Task: estimate the r²SCAN+U result for V7O13 [P1].
Answer: nearest neighbours (V–O) 1.70 Å

Task: estimate the r²SCAN+rVV10 result for monoclinic C$_{13}$H$_{20}$Cl$_{2}$N$_{2}$Ru [Cc].
Answer: nearest neighbours (N–H) 1.02 Å, nearest neighbours (H–C) 1.08 Å, nearest neighbours (N–C) 1.33 Å, nearest neighbours (C–C) 1.36 Å, nearest neighbours (N–Ru) 2.17 Å and nearest neighbours (H–Cl) 2.36 Å

Q: What does r²SCAN+rVV10 give for orthorhombic CsLa$_{2}$LiS$_{4}$ [Cmcm]?
A: The nearest neighbours (Li–S) is 2.42 Å, the nearest neighbours (La–S) is 2.85 Å and the nearest neighbours (Cs–S) is 3.50 Å.

Task: estimate the DFT (r2SCAN) result for tetragonal HfMn$_{2}$Ti [P4/mmm].
Answer: nearest neighbours (Ti–Mn) 2.67 Å and nearest neighbours (Hf–Mn) 2.87 Å

Task: estimate the DFT (r2SCAN) result for rhombohedral BaCoLa$_{2}$ [R$\bar{3}$m].
Answer: nearest neighbours (La–Co) 2.78 Å and nearest neighbours (Ba–Ba) 4.14 Å

Task: estimate the DFT (r2SCAN) result for CaNi5 [P6/mmm].
Answer: nearest neighbours (Ni–Ni) 2.40 Å and nearest neighbours (Ca–Ni) 2.82 Å

Q: What does DFT (r2SCAN) give for triclinic F$_{8}$MoNa$_{2}$ [P1]?
A: The nearest neighbours (Mo–F) is 1.88 Å and the nearest neighbours (Na–F) is 2.21 Å.

Q: What does r²SCAN+rVV10 give for Na3Sm2TbTe6 [C2/m]?
A: The nearest neighbours (Tb–Te) is 3.10 Å, the nearest neighbours (Sm–Te) is 3.13 Å and the nearest neighbours (Na–Te) is 3.21 Å.